Computed values

[r2SCAN] CsCl-type VFe: largest atomic magnetic moment = 2.46 μB, μ_0M_s = 0.37 T, Fermi-level spin polarization magnitude = 31 %; vs expt.: ordered moment 0.91 μB (for Fe, ordered alloy, average Fe moment), saturation moment per atom 0.49 μB (CuZn type, 0 K, ordered state)
[r2SCAN+rVV10] Cl8 Nb1 Ti1 (C2, #5): largest atomic magnetic moment = 0.38 μB, μ_0M_s = 0.00 T, energy advantage of parallel spin alignment over the best alternative arrangement = -9.4 meV per magnetic atom